Formula; System; Theory; ∫(ρ↑ − ρ↓) dV over the atom's Voronoi cell [electrons]; Spin-up minus spin-down s occupation in the atom's PAW sphere [electrons]; d-projected spin magnetization within the atom's PAW sphere [electrons]
baddeleyite (zirconium oxide); N at the O position neighboring Cl at the O position, charge -1, spin 1/2, on the O site with 4 Zr at a mean 2.21 Å and the O site with 3 Zr at a mean 2.09 Å, about C1 symmetry, nucleus: Zr with 7 O at 2.04 to 2.31 Å, 3.27 Å from the atom with the most spin; HSE06; 0.020; 0.001; 0.014